{"formula": "Pca2_1 ZrO2 (001) slab in vacuum (6 cation layers)", "case": "polar axis c, with 1 × (O replaced by N on the positive face and O replaced by F on the negative face) per 27 Å² cell", "xc": "PBEsol on r2SCAN+rVV10 geometries", "remark": "not checked against measurements; rough, as the bare film leaves this phase", "energy change from the bare film (per pair of charges put on the faces, taking up HF and NH3 and giving off H2O, negative if favorable) [eV]": 1.460}
{"formula": "a free-standing (011) film of 8 cation layers cut from polar orthorhombic (Pca21) Hf0.5Zr0.5O2", "case": "polar axis c, Hf and Zr in alternate planes, with 1 × (3 O replaced by 2 N) on each face per 37 Å² cell", "xc": "one-shot HSE06 on r2SCAN+rVV10 orbitals and geometries", "remark": "not checked against measurements; includes the effect of the field from its faces' net charge; rough, as the bare film leaves this phase", "ΔE per 3 O → 2 N substitution (vs. bare film, NH3 in, H2O out, negative if favorable) [eV]": 4.558}
{"formula": "isolated slab with 6 metal-atom layers built from bulk P42/nmc HfO2 in the (110) orientation", "case": "indexed on a 3.6 × 3.6 × 5.2 Å cell, with 1 H2O taken up on each face per 26 Å² cell", "xc": "HSE06 on r2SCAN+rVV10 geometries", "remark": "the same calculation in r2SCAN+rVV10 missed its lab check; it may have no barrier to the lower form; the bare film was held to its symmetry; only metastable", "adsorption energy per H2O relative to the bare film (negative if favorable) [eV]": -1.784}